Compound & Case & Method & Remark & Result \\
\hline
amorphous Ga-Zn oxide (Ga:Zn = 1:2) & O atom (bonded to 2 Ga and 2 Zn; 3.63 Å from the defect) at an O vacancy holding two H (charge +2; as one H on metal and a hydroxyl; the missing O was bonded to 1 Ga and 3 Zn; nearest metals Ga at 1.7 Å, Zn at 2.1 Å, Zn at 2.3 Å, Zn at 2.9 Å and Ga at 3.4 Å) & LAK on r2SCAN geometries & such values missed their lab check; a learned potential made the glass & electric quadrupole coupling constant C_Q of the O-17 nucleus -2.23 MHz \\
amorphous InGaZnO_x (In/Ga/Zn molar ratio 2/1/3) & O atom (bonded to 1 In, 1 Ga and 1 Zn; 1.89 Å from the defect) at interstitial H (charge +1; as a hydroxyl; nearest metals Zn at 2.4 Å, Zn at 2.5 Å, Zn at 2.6 Å, Ga at 2.9 Å and Zn at 3.2 Å) & r²SCAN & such values missed their lab check; a learned potential made the glass; includes a lasting rearrangement of the glass & electric quadrupole coupling constant C_Q of the O-17 nucleus -3.18 MHz; EFG asymmetry parameter η 0.82 \\
amorphous indium gallium oxide with an atomic In:Ga ratio of 1:1 & O atom (bonded to 2 In and 2 Ga; to 1 In and 2 Ga without the defect; 3.15 Å from the defect) at an O vacancy holding two H (charge 0; as two H on metals; the missing O was bonded to 2 In and 1 Ga; nearest metals Ga at 1.7 Å, In at 2.2 Å, In at 2.2 Å, In at 3.6 Å and Ga at 3.7 Å) & HSE06 on r2SCAN geometries & such values missed their lab check; a learned potential made the glass & electric quadrupole coupling constant C_Q of the O-17 nucleus 3.75 MHz \\
amorphous InGaZnO_x (In/Ga/Zn molar ratio 2/3/1) & O atom (bonded to 1 In and 2 Ga; 3.88 Å from the defect) at an O vacancy (charge +2; the missing O was bonded to 4 In; nearest metals In at 2.0 Å, In at 2.3 Å, In at 2.3 Å, In at 2.4 Å and Ga at 3.8 Å) & LAK on r2SCAN geometries & such values missed their lab check; a learned potential made the glass; includes a lasting rearrangement of the glass & electric quadrupole coupling constant C_Q of the O-17 nucleus 5.06 MHz \\
amorphous indium gallium oxide with an atomic In:Ga ratio of 2:1 & O atom (bonded to 2 In and 2 Ga at 1.87 to 2.47 Å), pristine, quenched model 3 & HSE06 on r2SCAN geometries & such values missed their lab check; a learned potential made the glass; the sign means little, as η is near 1 & electric quadrupole coupling constant C_Q of the O-17 nucleus 3.56 MHz \\
amorphous indium zinc oxide with an atomic In:Zn ratio of 1:3 & O atom (of a hydroxyl; neighbours Zn at 2.00 Å (which has 4 O), Zn at 2.01 Å (4 O), Zn at 2.07 Å (5 O); H at 0.968 Å; 0.97 Å from the defect) at an O vacancy holding two H (charge +2; as one H on metal and a hydroxyl; the missing O was bonded to 3 In and 1 Zn; nearest metals Zn at 1.7 Å, In at 2.0 Å, In at 2.6 Å, In at 3.0 Å and In at 3.6 Å) & LAK on r2SCAN geometries & such values missed their lab check; a learned potential made the glass & electric quadrupole coupling constant C_Q of the O-17 nucleus -6.67 MHz; EFG asymmetry parameter η 0.05 \\
amorphous In-Ga-Zn oxide (In:Ga:Zn = 1:1:4) & O atom (bonded to 1 In, 1 Ga and 1 Zn; 3.24 Å from the defect) at interstitial H (charge -1; as H on metal; nearest metals Zn at 1.6 Å, Zn at 1.8 Å, Zn at 2.7 Å, Zn at 3.0 Å and Ga at 3.1 Å) & LAK on r2SCAN geometries & such values missed their lab check; a learned potential made the glass; usually not the lowest form at this charge & electric quadrupole coupling constant C_Q of the O-17 nucleus 4.45 MHz \\
amorphous InGaZnO_x (In/Ga/Zn molar ratio 1/3/2) & O atom (bonded to 1 In and 2 Ga at 1.83 to 2.09 Å), pristine, quenched model 6 & HSE06 on r2SCAN geometries & such values missed their lab check; a learned potential made the glass & electric quadrupole coupling constant C_Q of the O-17 nucleus 5.49 MHz \\
amorphous InGaZnO_x (In/Ga/Zn molar ratio 3/1/2) & O atom (bonded to 2 In and 1 Zn; 2.55 Å from the defect) at an O vacancy (charge +2; the missing O was bonded to 2 In and 1 Zn; nearest metals Zn at 2.2 Å, In at 2.3 Å, In at 2.4 Å, Zn at 2.7 Å and In at 3.0 Å) & r²SCAN & such values missed their lab check; a learned potential made the glass; includes a lasting rearrangement of the glass & electric quadrupole coupling constant C_Q of the O-17 nucleus 5.38 MHz; EFG asymmetry parameter η 0.71 \\
amorphous In-Ga oxide (In:Ga = 1:2) & O atom (bonded to 3 Ga; 2.68 Å from the defect) at interstitial H (charge -1; as H on metal; nearest metals In at 1.7 Å, In at 2.3 Å, Ga at 3.0 Å, In at 3.1 Å and Ga at 3.1 Å) & LAK on r2SCAN geometries & such values missed their lab check; a learned potential made the glass; usually not the lowest form at this charge & electric quadrupole coupling constant C_Q of the O-17 nucleus 4.32 MHz \\
amorphous InGaZnO_x (In/Ga/Zn molar ratio 1/2/1) & O atom (bonded to 3 Ga at 1.87 to 1.89 Å), pristine, quenched model 6 & r²SCAN & such values missed their lab check; a learned potential made the glass & electric quadrupole coupling constant C_Q of the O-17 nucleus 6.32 MHz; EFG asymmetry parameter η 0.18 \\
amorphous InGaZnO_x (In/Ga/Zn molar ratio 2/1/1) & O atom (bonded to 2 In and 2 Zn; 3.97 Å from the defect) at an O vacancy holding one H (charge -1; as H on metal; the missing O was bonded to 2 In and 1 Ga; nearest metals In at 2.0 Å, In at 2.1 Å, Ga at 2.1 Å, Zn at 2.7 Å and Zn at 3.2 Å) & LAK on r2SCAN geometries & such values missed their lab check; a learned potential made the glass; it may ionize in a larger cell; metals trap two of the electrons, and in HSE06 such forms are almost never as stable as charge +1 & electric quadrupole coupling constant C_Q of the O-17 nucleus -3.81 MHz \\
amorphous In-Ga oxide (In:Ga = 1:5) & O atom (neighbours Ga at 1.77 Å (which has 4 O), Ga at 1.78 Å (4 O); 2.34 Å from the defect) at interstitial H (charge -1; as H on metal; nearest metals In at 1.7 Å, Ga at 2.3 Å, Ga at 2.7 Å, Ga at 2.9 Å and Ga at 3.0 Å) & HSE06 on r2SCAN geometries & such values missed their lab check; a learned potential made the glass; usually not the lowest form at this charge; includes a lasting rearrangement of the glass; the sign means little, as η is near 1 & electric quadrupole coupling constant C_Q of the O-17 nucleus 4.95 MHz; EFG asymmetry parameter η 0.96 \\
a-InGaZnO4 obtained at a quenching rate of 3 K ps⁻¹ & O atom (bonded to 2 In and 1 Zn; 1.56 Å from the defect) at an O vacancy holding two H (charge +2; as one H on metal and a hydroxyl; the missing O was bonded to 2 In and 2 Zn; nearest metals In at 2.1 Å, In at 2.1 Å, Zn at 2.2 Å, Zn at 2.5 Å and Ga at 3.4 Å) & HSE06 on r2SCAN geometries & such values missed their lab check; a learned potential made the glass & electric quadrupole coupling constant C_Q of the O-17 nucleus 4.21 MHz \\
amorphous In-Zn oxide (In:Zn = 1:2) & O atom (bonded to 1 In and 3 Zn; 3.67 Å from the defect) at an O vacancy holding one H (charge +1; as H on metal; the missing O was bonded to 1 In and 3 Zn; nearest metals Zn at 1.9 Å, Zn at 1.9 Å, In at 2.4 Å, Zn at 2.8 Å and In at 3.0 Å) & LAK on r2SCAN geometries & such values missed their lab check; a learned potential made the glass; includes a lasting rearrangement of the glass & electric quadrupole coupling constant C_Q of the O-17 nucleus 2.19 MHz \\
amorphous InGaZnO_x (In/Ga/Zn molar ratio 10/1/1) & O atom (bonded to 2 In and 1 Zn; 2.89 Å from the defect) at an O vacancy with one H 2.6 Å away (charge -1; as H on metal; the missing O was bonded to 3 In; the metals nearest to the vacant site are In at 1.9 Å, In at 2.2 Å, In at 2.3 Å, In at 2.9 Å and Zn at 3.2 Å) & HSE06 on r2SCAN geometries & such values missed their lab check; a learned potential made the glass; it may ionize in a larger cell; metals trap two of the electrons, and in HSE06 such forms are almost never as stable as charge +1 & electric quadrupole coupling constant C_Q of the O-17 nucleus 5.08 MHz \\
amorphous gallium zinc oxide with an atomic Ga:Zn ratio of 2:1 & O atom (bonded to 3 Zn; 3.56 Å from the defect) at interstitial H (charge +1; as a hydroxyl; nearest metals Ga at 2.4 Å, Zn at 2.4 Å, Ga at 2.6 Å, Ga at 3.1 Å and Ga at 3.3 Å) & HSE06 on r2SCAN geometries & such values missed their lab check; a learned potential made the glass & electric quadrupole coupling constant C_Q of the O-17 nucleus 4.52 MHz \\
amorphous InGaZnO_x (In/Ga/Zn molar ratio 4/1/1) & O atom (bonded to 2 In and 1 Zn at 1.96 to 2.05 Å), pristine, quenched model 5 & HSE06 on r2SCAN geometries & such values missed their lab check; a learned potential made the glass & electric quadrupole coupling constant C_Q of the O-17 nucleus 4.92 MHz \\
amorphous gallium zinc oxide with an atomic Ga:Zn ratio of 1:1 & O atom (bonded to 2 Ga and 1 Zn; to 2 Ga without the defect; 3.82 Å from the defect) at an O vacancy holding one H (charge -1; as H on metal; the missing O was bonded to 2 Ga and 1 Zn; nearest metals Ga at 1.8 Å, Ga at 1.8 Å, Zn at 2.4 Å, Zn at 3.0 Å and Zn at 3.3 Å) & HSE06 on r2SCAN geometries & such values missed their lab check; a learned potential made the glass; metals trap two of the electrons & electric quadrupole coupling constant C_Q of the O-17 nucleus 5.45 MHz \\
amorphous gallium zinc oxide with an atomic Ga:Zn ratio of 1:5 & O atom (bonded to 1 Ga and 2 Zn at 1.85 to 1.98 Å), pristine, quenched model 5 & HSE06 on r2SCAN geometries & such values missed their lab check; a learned potential made the glass & electric quadrupole coupling constant C_Q of the O-17 nucleus 5.22 MHz \\
amorphous gallium zinc oxide with an atomic Ga:Zn ratio of 5:1 & O atom (bonded to 1 Ga and 2 Zn; 3.95 Å from the defect) at an O vacancy (charge 0; the missing O was bonded to 3 Ga; nearest metals Ga at 1.5 Å, Ga at 1.6 Å, Ga at 2.8 Å, Ga at 3.1 Å and Ga at 3.7 Å) & LAK on r2SCAN geometries & such values missed their lab check; a learned potential made the glass & electric quadrupole coupling constant C_Q of the O-17 nucleus 4.51 MHz \\
amorphous InGaZnO_x (In/Ga/Zn molar ratio 3/2/1) & O atom (bonded to 3 In and 1 Zn; 3.99 Å from the defect) at an O vacancy (charge 0; the missing O was bonded to 4 In; nearest metals In at 1.7 Å, In at 2.1 Å, In at 2.1 Å, In at 2.3 Å and Ga at 3.3 Å) & r²SCAN & such values missed their lab check; a learned potential made the glass & electric quadrupole coupling constant C_Q of the O-17 nucleus 2.74 MHz; EFG asymmetry parameter η 0.51 \\
amorphous InGaZnO_x (In/Ga/Zn molar ratio 2/1/2) & O atom (neighbours Ga at 1.88 Å (which has 5 O), Zn at 2.04 Å (4 O), In at 2.18 Å (4 O), In at 2.25 Å (6 O); 2.43 Å from the defect) at an O vacancy (charge +2; the missing O was bonded to 2 In and 1 Zn; nearest metals In at 1.7 Å, In at 2.4 Å, Zn at 2.8 Å, Ga at 3.1 Å and Zn at 3.5 Å) & r²SCAN & such values missed their lab check; a learned potential made the glass & electric quadrupole coupling constant C_Q of the O-17 nucleus 2.75 MHz; EFG asymmetry parameter η 0.42 \\
amorphous In-Ga-Zn oxide (In:Ga:Zn = 5:1:3) & O atom (bonded to 1 In, 1 Ga and 2 Zn; 3.00 Å from the defect) at an O vacancy holding one H (charge -1; as H on metal; the missing O was bonded to 3 In and 1 Zn; nearest metals In at 1.6 Å, In at 2.0 Å, Zn at 2.1 Å, In at 2.7 Å and In at 3.4 Å) & LAK on r2SCAN geometries & such values missed their lab check; a learned potential made the glass; it may ionize in a larger cell; metals trap two of the electrons, and in HSE06 such forms are almost never as stable as charge +1 & electric quadrupole coupling constant C_Q of the O-17 nucleus -2.46 MHz \\